GaLiCs₂H₆ [P3̄m1] was studied in GGA-PBEsol, where its εs equals 8.9.